Calculated properties

Formula, Symmetry, System, Method, Remark, Result
YAl3N4, "Cm, no. 8", "Er replacing Y, an ordered alloy", HSE06, the host's gap may be too narrow; 4f levels left out, transition level above valence band (+1/0) 0.44 eV; transition level below conduction band (+1/0) 3.29 eV
BiSbTe3, "P2/m, no. 10", "Pt replacing Sb, an ordered alloy", DD-RSH-CAM, "an unsure finite-size correction; spin-orbit coupling matters here, and is left out; less sure for a partly filled d or f shell; this method missed its lab check", transition level above valence band (+1/-1) 0.18 eV; transition level below conduction band (+1/-1) 0.29 eV
monoclinic gallium oxide, -, "Ge replacing Ga complexed with C replacing O, in its lowest form at each charge", DD-r²SCAN, not checked against measurements, transition level above valence band (+1/0) 3.54 eV; pressure coefficient of the transition level's height above the valence band (+1/0) -3 meV/GPa; pressure coefficient of the transition level's depth below the conduction band (+1/0) 48 meV/GPa
diamond (carbon), -, "Nb at a substitutional site, net spin 0 μB at charge +1 and 1 μB at charge 0", DD-r²SCAN, -, transition level above valence band (+1/0) 2.54 eV; transition level below conduction band (+1/0) 3.05 eV
Mg-for-S substitution in a freestanding 2H-phase MoS2 monolayer, -, -, dielectric-dependent range-separated hybrid r²SCAN, such values missed their lab check, transition level above valence band (+2/+1) -0.08 eV; transition level below conduction band (+2/+1) 2.83 eV; transition level relative to the vacuum level (+2/+1) -6.74 eV; transition level above valence band (+1/0) 0.94 eV; transition level below conduction band (+1/0) 1.81 eV; transition level relative to the vacuum level (+1/0) -5.72 eV
monoclinic zirconia, "P21/c, no. 14", W interstitial, DD-RSH-CAM, "a lower state may be missing; spin-orbit coupling matters here, and is left out; less sure for a partly filled d or f shell; this method missed its lab check", transition level above valence band (0/-2) 5.64 eV; transition level below conduction band (0/-2) 0.69 eV
Cl on Se's site beside Cl on Se's site across the layer in free-standing monolayer 2H-WSe2, -, -, r²SCAN+rVV10 + spin-orbit coupling, such values missed their lab check, transition level above valence band (+2/+1) -0.12 eV; transition level below conduction band (+2/+1) 1.53 eV; transition level relative to the vacuum level (+2/+1) -5.21 eV; transition level above valence band (+1/0) 0.41 eV; transition level below conduction band (+1/0) 1.01 eV; transition level relative to the vacuum level (+1/0) -4.68 eV
ordered Mg0.25Zn0.75Se, "P-43m, no. 215", "La replacing Zn, an ordered alloy", r²SCAN with HSE06 band edges + a hydrogenic model with r²SCAN's band mass, less sure for a partly filled d or f shell; the host's gap may be too narrow; this method missed its lab check, transition level above valence band (+1/0) 2.61 eV; transition level below conduction band (+1/0) 0.03 eV
an extra Fe atom in amorphous Si3N4, -, mean over cells' lowest sites, DD-PBE0 on r²SCAN geometries, not checked against measurements; a learned potential made the glass; the guest binds to a flaw of the glass in some cells; charge or spin leaves the guest in some cells; an electronic state is unsure, transition level above valence band (+1/0) 2.51 eV; transition level above valence band (0/-1) 3.27 eV
IGZO, "P2/m, no. 10", "H interstitial complexed with an In vacancy, with its cations ordered, on the In site with 6 O neighbours at a mean 2.19 Å, net spin 2 μB at charge +2 and 1 μB at charge +1", r2SCAN, the same atoms are lower as another defect; one charge would lose its carrier to a band; this method missed its lab check, transition level above valence band (+2/+1) -0.12 eV; transition level below conduction band (+2/+1) 1.91 eV
ordered Mg0.75Cd0.25Te, "P-43m, no. 215", "Ni replacing Mg, an ordered alloy", r²SCAN+rVV10 with HSE06 band edges, "spin-orbit coupling matters here, and is left out; less sure for a partly filled d or f shell; the host's gap may be too narrow; this method missed its lab check", transition level above valence band (+1/0) 0.39 eV; transition level below conduction band (+1/0) 2.36 eV; transition level above valence band (0/-1) 1.84 eV; transition level below conduction band (0/-1) 0.91 eV
rhombohedral aluminum fluoride, -, vanadium replacing Al, r²SCAN with HSE06 band edges, less sure for a partly filled d or f shell; an unsure finite-size correction; the carriers may be the host's own; a charge may not be stable; the host's gap may be too narrow; this method missed its lab check, transition level above valence band (+2/+1) 1.62 eV; transition level below conduction band (+2/+1) 8.90 eV